First-principles data

* θ-CuAl2 (-5 -3 4)/(-3 2 1) asymmetric 31° grain boundary doped with interstitial oxygen, site ranked 63 of 88 from the most stable by a learned potential, 0.91 solute atoms per nm²: DFT (PBEsol) (remark: not checked against measurements) energy change on segregation from the most stable site in bulk CuAl2 (negative for binding) 1.17 eV